We ran r²SCAN+rVV10 on a surface Hf atom (bonded to 7 O; 1.8 Å below the adsorbate-free surface's top heavy atom) beside reacted acetic acid (split into C2H3O2 (on Hf) and H (on O)) on hydroxylated monoclinic HfO2(-111), with 2.3 terminal OH and 2.3 bridging OH per nm² (coverage 0.76 per nm²) (remark: other products may be lower) and found that its shortest Hf–O bond length is 2.05 angstrom and its distance from Hf to its farthest bonded O neighbor is 2.28 angstrom.